First-principles data

We ran PBEsol on rescaled r²SCAN geometries on F at an interstitial site (F<sub>i</sub>) in WSi<sub>2</sub> (#139) (under 1 bar of F2, if no compound forms) (remark: not checked against measurements) and found that its log10 of the solubility in F atoms per host atom (100 °C) is -44.0, its log10 of the solubility in F atoms per host atom (400 °C) is -26.2 and its log10 of the solubility in F atoms per host atom (800 °C) is -17.8.
When F at an interstitial site (F<sub>i</sub>) in Zr (#194) (under 1 bar each of HF and H2, if no compound forms) is calculated with r²SCAN+rVV10 on rescaled r²SCAN geometries (remark: not checked against measurements; beyond the dilute limit, so only a formal value), the log10 of the solubility in F atoms per host atom (100 °C) is 16.9, the log10 of the solubility in F atoms per host atom (400 °C) is 7.4 and the log10 of the solubility in F atoms per host atom (800 °C) is 3.1.
When F at an interstitial site (F<sub>i</sub>) in Hf (#194) (under 1 bar each of HF and H2, if no compound forms) is calculated with PBEsol on rescaled r²SCAN geometries (remark: not checked against measurements; beyond the dilute limit, so only a formal value), the log10 of the solubility in F atoms per host atom (100 °C) is 5.3, the log10 of the solubility in F atoms per host atom (400 °C) is 1.0 and the log10 of the solubility in F atoms per host atom (800 °C) is -0.9.
When F at an interstitial site (F<sub>i</sub>) in Ti<sub>2</sub>AlC (#194) (under 1 bar each of HF and H2, if no compound forms) is calculated with PBEsol on rescaled r²SCAN geometries (remark: not checked against measurements; beyond the dilute limit, so only a formal value), the log10 of the solubility in F atoms per host atom (100 °C) is -1.3.
We ran PBEsol on rescaled r²SCAN geometries on F at an interstitial site (F<sub>i</sub>) in Nb<sub>2</sub>N (#162) (under 1 bar of F2, if no compound forms) (remark: not checked against measurements) and found that its log10 of the solubility in F atoms per host atom (400 °C) is -2.0 and its log10 of the solubility in F atoms per host atom (800 °C) is -2.9.